With DFT-PBEsol, we obtain for CMn2RuZn in P4/mmm, #123 (remark: not the ground state) a bulk modulus of 211 GPa. With MACE-MPA-0 (machine-learned potential), we obtain for MoRu5Si4 in P4/mmm a bulk modulus of 307 GPa. Calculations on ReV8 in I4/mmm, #139 with MACE-MPA-0 (machine-learned potential) yield a bulk modulus of 212 GPa. With DFT-PBEsol, we obtain for CdInPS in R3m a bulk modulus of 64 GPa. Calculations on Co3Ni4Pt in Cm, #8 with PET-OMat-S (machine-learned potential) yield a bulk modulus of 169 GPa. With DFT-PBEsol, we obtain for Au7Mo in P-6m2, #187 a bulk modulus of 185 GPa. Calculations on TaZr2C in Cmmm (on the lattice of TaTi2C) with PET-OMat-S (machine-learned potential) yield a bulk modulus of 271 GPa. Calculations on LiNa2PSe4 in I-4, #82 with PET-OMat-S (machine-learned potential) yield a bulk modulus of 23 GPa. Calculations on Li2RaTiSe4 in I-42m with PET-MAD-S 1.6 (machine-learned potential) yield a bulk modulus of 37 GPa. Calculations on As3CsMg2Zn2 in Pmmm, #47 with SevenNet-l3i5 (machine-learned potential) yield a bulk modulus of 29 GPa. With DFT-PBEsol, we obtain for HfMn2MoO8 in Cmmm, #65 a bulk modulus of 235 GPa. Calculations on CoPtRh6 in Cmmm, #65 with MACE-MPA-0 (machine-learned potential) yield a bulk modulus of 267 GPa. Calculations on Ag2BaMgNb2O8 in P-3, #147 (using the BaMgAg2As2O8 cell parameters) with DFT-PBEsol yield a bulk modulus of 119 GPa. With DFT (r2SCAN), we obtain for Mg3Co4Ga in P4/mmm (remark: doubtful: it relaxed to a cell whose proportions differ from the given one's by over 8%) a bulk modulus of 94 GPa. Calculations on HfMo4N2Si in P-6m2, #187 with DFT-PBEsol yield a bulk modulus of 216 GPa. With MACE-MPA-0 (machine-learned potential), we obtain for Hf2FeSi in Amm2 a bulk modulus of 141 GPa. Calculations on Co2Fe2GaIr2Si in P-4m2, #115 with DFT-PBEsol yield a bulk modulus of 236 GPa. Calculations on CoGdGe3 in I4mm, #107 with DFT (r2SCAN) yield a bulk modulus of 108 GPa. With EAM (force field), we obtain for Al3CuPt4 in P2/m, #10 (remark: doubtful: it relaxed to a cell whose proportions differ from the given one's by over 8%) a bulk modulus of 184 GPa. With DFT (r2SCAN), we obtain for NbRh2 in Fd-3m, #227 a bulk modulus of 254 GPa. With DFT-PBEsol, we obtain for Cd2HgS3 in Imm2 a bulk modulus of 60 GPa. With PET-OMat-S (machine-learned potential), we obtain for Mo5NbTaTi in I4mm, #107 a bulk modulus of 211 GPa. Calculations on Fe2Rh2Pd3 in R3m with MACE-MPA-0 (machine-learned potential) yield a bulk modulus of 176 GPa. With hybrid DFT (HSE06), we obtain for Au2Li7 in P-31m, #162 a bulk modulus of 28 GPa. Calculations on W2NbGe2 in P4/mbm with SevenNet-l3i5 (machine-learned potential) yield a bulk modulus of 211 GPa. Calculations on AgCd4Cu in C2/m, #12 with DFT-PBEsol yield a bulk modulus of 88 GPa. Calculations on MgPbSe2 in P4/mmm with WC yield a bulk modulus of 58 GPa. Calculations on CuMn7O8 in P4/mmm, #123 with DFT (r2SCAN) (remark: not the ground state) yield a bulk modulus of 163 GPa. With DFT (r2SCAN), we obtain for Ag2Pb2Y in I4/mmm, #139 a bulk modulus of 63 GPa. Calculations on K2MgH4 in I4/mmm with DFT-PBEsol yield a bulk modulus of 25 GPa. Calculations on MgRhF6 in P-3 with SevenNet-0 (machine-learned potential) yield a bulk modulus of 22 GPa. With DFT-PBEsol, we obtain for TiRu4In in F-43m a bulk modulus of 230 GPa.